* α-cristobalite SiO2(101) with 2.4 trimethylsilyl-capped oxygen atoms and 2.4 OH groups per nm², band of the antisymmetric C-H stretch of CH3 bonded to Si (5 modes per cell) at the reacting site after the step O-H* + HfCl4 → O-HfCl3* + HCl, 1.6 nm² supercell: PBEsol (remark: such values missed their lab check in r2SCAN+rVV10; one of several forms of this termination; the product may have lower forms) harmonic band position averaged over modes with intensities as weights 3048 1/cm